Calculated properties

Formula & Symmetry & Case & Functional & Remark & Principal ¹¹B hyperfine coupling constant of smallest magnitude [MHz] & Intermediate-magnitude principal value of the ¹¹B hyperfine tensor [MHz] & Principal ¹¹B hyperfine coupling constant with the largest absolute value [MHz] & Core-polarization correction to the ¹¹B Fermi-contact hyperfine coupling [MHz] \\
\hline
BN & F-43m & O on N's site next to a vacancy of N, charge +1, spin 1/2, about Cs symmetry, nucleus: B with 2 N at 1.56 Å and 1 B at 1.93 Å, with the most spin & HSE & this charge is never the stable one; in a test radical the isotropic part was over 25% off the all-electron value & -5.49 & -6.18 & 81.6 & -40.0 \\